DFT results

HLE16 gives ZnCu2SiS2Se2 (space group Fmm2, no. 42) (at 4 GPa) (remark: doubtful) a directionally averaged hole effective mass (harmonic mean) of 0.881 m₀.